{"compound": "gaseous Rh(SiH3)(CO)2", "system": "name: dicarbonyl(silyl)rhodium", "method": "ωB97M-V//ωB97X-D3(BJ)", "C 2p share of the extra electron's orbital in the relaxed anion [%]": 33, "Rh 4d share of the extra electron's orbital in the relaxed anion [%]": 16, "O 2p share of the extra electron's orbital in the relaxed anion [%]": 14, "Rh 5s share of the extra electron's orbital in the relaxed anion [%]": 12, "Si 3p share of the extra electron's orbital in the relaxed anion [%]": 12, "Si 3s share of the extra electron's orbital in the relaxed anion [%]": 5}